crystal	space group	system	theory	result	observed
monoclinic CsICl4	C2/c	-	r2SCAN+rVV10	theoretical density 3.40 g/cc; energy above the lowest-energy combination of other phases -49 meV/atom; cohesive energy 2.35 eV per atom	CsICl4 (phase not stated): density = 3.374 g/cm³ (263 K)
tetragonal CsCd2	P4/nmm	-	r2SCAN	atomic volume 40.0 Å^3/atom	-
trigonal CaLa2GeBr4	P-3m1	gap: G0W0, wavelength: 1064, thickness: 500	r2SCAN+rVV10 with independent particles and G0W0's gap	independent-particle electronic dielectric constant 7.95	-
hexagonal BaN6	P63/m	-	r2SCAN	theoretical density 2.11 g/cc; energy above the lowest-energy combination of other phases 110 meV/atom; cohesive energy 4.58 eV per atom; Fermi-level density of states 0.45 per eV per atom	BaN6 (P21/m): density = 3.22 g/cm³
orthorhombic PbZrO3	Pbam	-	r2SCAN	effective hole mass m_h* along the direction of largest mass 1.21 m₀; energy separation between the highest and second-highest valence bands at the VBM k-point 0.39 eV; minimum energy separation to the next conduction band for states near the CBM 0.47 eV; minimum energy spacing between the highest and second-highest valence bands near the band edge 0.00 eV; energy separation between the CBM and the opposite-spin conduction band edge 0.00 eV; magnitude of the exchange splitting of the valence band edge 0.00 eV	-
Heusler Rh2HfAl	-	-	r2SCAN	solar absorptance of a flat surface 53 %; plasmonic figure of merit −ε′/ε″ at 633 nm 0.00; reflectance (633 nm) 48 %; visible light transmittance of a film 10 nm thick 38 %; reflectance contrast between polarisations at 633 nm 0 points; ratio of the second-largest to the largest principal plasma energy 1	-
CuBe2B	Fm-3m	-	r2SCAN	net magnetization 0.00 μB/atom	-
tetragonal KRu2As2	I4/mmm	-	PBEsol	electrical resistivity of a square nanowire 8 nm wide at 300 K 26.9 μΩ·cm	-
Ba4Sb2O	Cmcm	-	r2SCAN	theoretical density 5.25 g/cc; energy above the lowest-energy combination of other phases -56 meV/atom; cohesive energy 4.08 eV per atom	-
cubic SnF3	Fm-3m	-	r2SCAN	theoretical density 3.54 g/cc; energy above the lowest-energy combination of other phases 36 meV/atom; cohesive energy 4.04 eV per atom	-
rhombohedral Na3CrO3F3	R3	-	HSE06	computed direct gap E_g^dir 4.19 eV	-
hexagonal Y2Mg2ZnN4	P63/mmc	temperature: 300	Boltzmann equation in PET-MAD, on a structure that the potential relaxed and DFT didn't	MLIP-BTE ⟨κ_lat⟩ at 300 K 11.12 W/m·K; largest principal value of the lattice thermal conductivity tensor at 300 K (machine learning interatomic potential, phonon BTE) 12.89 W/m·K; phonon thermal conductivity κ_ph in the direction where it is lowest, from the Boltzmann equation with an ML potential at 300 K 7.59 W/m·K; MLIP-based Boltzmann-transport lattice thermal conductivity anisotropy (highest/lowest direction) at 300 K 1.70; mean lattice contribution to the thermal conductivity at 300 K with all elements monoisotopic (Boltzmann equation, machine-learnt potential) 11.55 W/m·K; average phonon broadening relative to mode frequency at 300 K from the BTE with a machine-learning force field 1.4 %	-